We ran r2SCAN ΔSCF on r2SCAN+rVV10 geometries on a P atom (bonded to 3 H, and to Ga of the surface) of intact adsorbed PH3 on bare GaAs(110) (coverage 0.74 per nm²) (remark: not checked against measurements) and found that its ΔBE(P 2p3/2) vs. gas-phase PH$_{3}$ (reference P bonded to 3 H) is -0.62 eV, its initial-state P 2p3/2 chemical shift referenced to P bonded to 3 H atoms in the free PH$_{3}$ molecule is 1.95 eV and its final-state term of ΔBE(P 2p3/2) vs. gas-phase PH$_{3}$ (reference P bonded to 3 H) is -2.57 eV.